DFT results

Q: What does HSE06 on r²SCAN+rVV10 geometries give for P21/c ZrO2 with 6.25% of the cations replaced by Gd, charge-balanced by O vacancies at 1.56% site concentration (lattice-matched to the polar phase's (001) plane under +3% biaxial strain, own minimum-energy orientation, cation disorder from a single Zr30Gd2O63 SQS) (remark: not checked against measurements; 4f levels left out)?
A: The calculated energy gap (counting any defect levels) is 5.20 eV.

Q: What does HSE06 on r²SCAN+rVV10 geometries give for polar orthorhombic (Pca21) Hf0.5Zr0.5O2 with Sc on 6.25% of the cation sites and compensating vacancies on 1.56% of the O sites ((111) film at +2% biaxial strain, one quasi-random Hf15Zr15Sc2O63 cell, uniform polarization reversal with the polar and spacer layers swapping roles)?
A: The calculated energy gap (at the transition state) is 5.36 eV.

Task: estimate the HSE06 on r²SCAN+rVV10 geometries result for wurtzite-type GaN with scandium substituted on 8.33% of the cation sites ((0001) film, +3% biaxial strain, one Ga44Sc4N48 SQS) (remark: this method missed its lab check).
Answer: calculated energy gap (counting any defect levels) 2.97 eV

Q: What does PBEsol give for rutile TiO2 with 2 Er_Ti and 1 V_O per 16-f.u. cell (energetically preferred among sampled configurations, mechanically free, P1 structure) (remark: not checked against measurements; the rutile cell can't hold a distortion that may lower it; 4f levels left out)?
A: The calculated energy gap is 2.15 eV.

Task: estimate the HSE06 on r²SCAN+rVV10 geometries result for TiO2 (rutile) ((100) film strained 25% of the way to the lattice of SnO2, space group Pnn2) (remark: not checked against measurements).
Answer: calculated energy gap 3.42 eV

Q: What does HSE06 on r²SCAN+rVV10 geometries give for P42/nmc tetragonal Hf0.5Zr0.5O2, B on 6.25% of cation sites, compensating O vacancies on 1.56% of O sites (relaxed lattice parameters and positions (zero stress), one Hf15Zr15B2O63 SQS, no configurational averaging) (remark: not checked against measurements; the tetragonal cell is distorted, and is tetragonal only on average)?
A: The calculated energy gap (counting any defect levels) is 5.58 eV.

Q: What does r²SCAN+rVV10 give for the 180° domain wall on (010) in polar orthorhombic (Pca21) Zr0.75Hf0.25O2 (with the tetragonal pattern kept and the polar layers in register, cations ordered with one Hf in each 12-atom cell) (remark: not checked against measurements)?
A: The calculated energy gap (of a single domain, on the supercell's k-mesh) is 4.48 eV, the calculated energy gap (with the walls, on the supercell's k-mesh) is 4.40 eV, the valence band maximum referenced to the monodomain VBM is 0.09 eV and the CBO relative to a single domain is 0.01 eV.

Q: What does HSE06 give for wurtzite GaN alloyed with Mg and Si at 16.7% and 16.7% of the cation sites, respectively (relaxed lattice parameters and positions (zero stress), one Ga32Mg8Si8N48 SQS, no configurational averaging) (remark: this method missed its lab check)?
A: The calculated energy gap (counting any defect levels) is 3.01 eV.

Task: estimate the DD-PBE0 on r²SCAN+rVV10 geometries result for rutile-structured TiO2 with Ti-site co-substitution of 1 Ca and 2 Ta per 16-f.u. supercell (energetically preferred among sampled configurations, mechanically free, P1 structure) (remark: not checked against measurements; the rutile cell can't hold a distortion that may lower it).
Answer: calculated energy gap 3.13 eV

Q: What does LDA give for layered hexagonal GaN co-doped with 16.7 cat% Zn and 8.33 cat% Nb, held flat (relaxed lattice parameters and positions (zero stress), one Ga36Zn8Nb4N48 SQS, no configurational averaging) (remark: the same calculation in HSE06 missed its lab check)?
A: The calculated energy gap (counting any defect levels) is 0.94 eV.

Q: What does PBEsol give for Zn/Mo co-doped rocksalt AlN with 6.25% Zn and 2.08% Mo on the cation sites (relaxed lattice parameters and positions (zero stress), one Al44Zn3MoN48 SQS, no configurational averaging) (remark: the same calculation in HSE06 missed its lab check)?
A: The calculated energy gap (counting any defect levels) is 0.79 eV.

Q: What does HSE06 give for Ge-doped t-Hf0.5Zr0.5O2 (P42/nmc, 9.38% Ge on cation sites) (relaxed lattice parameters and positions (zero stress), one Zr15Hf14Ge3O64 SQS, no configurational averaging) (remark: not checked against measurements; the tetragonal cell is distorted, and is tetragonal only on average)?
A: The calculated energy gap (counting any defect levels) is 5.92 eV.

Q: What does HSE06 on r²SCAN+rVV10 geometries give for orthorhombic Pca2_1 HfO2 with Al and Ce on 12.5% and 6.25% of the cation sites and compensating V_O on 3.12% of the O sites (zero stress, one Hf26Al4Ce2O62 SQS supercell, best unconstrained minimum-energy path found for switching 32 f.u.)?
A: The calculated energy gap (at the transition state) is 3.58 eV.

Task: estimate the HSE06 on r²SCAN+rVV10 geometries result for the 180° domain wall on (10-10) in wurtzite CuBr (the zigzag inversion boundary IDB*, at +3% biaxial strain across the polar axis) (remark: not checked against measurements; small changes of the gap are unreliable).
Answer: calculated energy gap (of a single domain, on the supercell's k-mesh) 2.17 eV, calculated energy gap (with the walls, on the supercell's k-mesh) 2.14 eV, valence band maximum referenced to the monodomain VBM -0.03 eV and CBO relative to a single domain -0.05 eV

Task: estimate the HSE06 on r²SCAN+rVV10 geometries result for a periodic (111) heterostructure of alternating SrTiO3 and CaTiO3 perovskite layers (P1 phase, 3/1 stacking of cation planes, no applied stress) (remark: not checked against measurements).
Answer: calculated energy gap 3.78 eV

Q: What does DD-PBE0 on r²SCAN+rVV10 geometries give for La/Cl co-substituted anatase TiO2 with 1 La on the Ti sublattice and 1 Cl on the O sublattice per 8 f.u. (lowest-energy configuration in the search, zero-stress geometry, symmetry Cm) (remark: not checked against measurements; the anatase cell is partly reconstructed; its symmetry isn't settled)?
A: The calculated energy gap is 4.01 eV.

Q: What does HSE06 give for P21/c Hf0.75Zr0.25O2 with 12.5% of the cations replaced by La, charge-balanced by O vacancies at 3.12% site concentration (relaxed lattice parameters and positions (zero stress), one Hf21Zr7La4O62 SQS, no configurational averaging) (remark: not checked against measurements)?
A: The calculated energy gap (counting any defect levels) is 5.24 eV.

Q: What does HSE06 give for Sn-doped t-ZrO2 (P42/nmc, 3.12% Sn on cation sites) (relaxed lattice parameters and positions (zero stress), one Zr31SnO64 SQS, no configurational averaging) (remark: not checked against measurements)?
A: The calculated energy gap (counting any defect levels) is 5.79 eV.

Q: What does PBEsol give for layered hexagonal (held flat) Al0.75Sc0.25N with Ca on 6.25% of the cation sites and compensating vacancies on 2.08% of the N sites (stress-free, one quasi-random Al33Sc12Ca3N47 cell) (remark: the same calculation in HSE06 missed its lab check)?
A: The calculated energy gap (counting any defect levels) is 1.31 eV.

Q: What does HSE06 on r²SCAN+rVV10 geometries give for polar orthorhombic (Pca21) ZrO2 with La on 6.25% of the cation sites and compensating vacancies on 1.56% of the O sites, with the dopants filling adjacent cation planes in turn, normal to the polar phase's c axis (stress-free, Zr30La2O63 cell, uniform polarization reversal with the polar and spacer layers swapping roles)?
A: The calculated energy gap (at the transition state) is 5.06 eV.

Task: estimate the r²SCAN result for tetragonal HfO2 (P42/nmc) with Zr on 25% of cation sites in a layer-by-layer filling of adjacent cation planes normal to the polar phase's b axis (no applied stress or strain, modeled with a Hf24Zr8O64 cell).
Answer: calculated energy gap (counting any defect levels) 5.00 eV

Q: What does HSE06 on r²SCAN+rVV10 geometries give for layered h-ZnO (constrained to planar sheets) (pinned to the wurtzite polymorph's (0001) surface mesh, biaxial in-plane strain of 0%) (remark: this method missed its lab check)?
A: The calculated energy gap is 2.86 eV.

Task: estimate the DD-PBE0 on r²SCAN+rVV10 geometries result for perovskite-type CaZrO3 ((001)-oriented film under +2% biaxial strain, space group P21/m) (remark: not checked against measurements).
Answer: calculated energy gap 6.03 eV

Task: estimate the HSE06 on r²SCAN+rVV10 geometries result for rock salt GaN with compensating vacancies on 2.08% of the cation sites and compensating vacancies on 2.08% of the N sites (no applied stress or strain, modeled with a Ga47N47 cell) (remark: this method missed its lab check).
Answer: calculated energy gap (counting any defect levels) 1.81 eV